Simulation summary

Within GW (G₀W₀@PBE), GeSiO₄ [Cmmm, orthorhombic] (+2% uniaxial strain parallel to [100]) is found to have a theoretical minimum direct band gap of 4.934 eV.
SnWO₅ [I4mm, tetragonal] was studied in B3LYP, where its theoretical minimum direct band gap equals 3.947 eV.